DFT results

Calculations on trifluoroacetylacetone (enol) adsorbed on bare W(110) (associative (non-dissociative) adsorption at 0.88 nm⁻²) with vdW-DF2 yield a shortest O(adsorbate)-W(surface) bond length of 2.03 angstrom.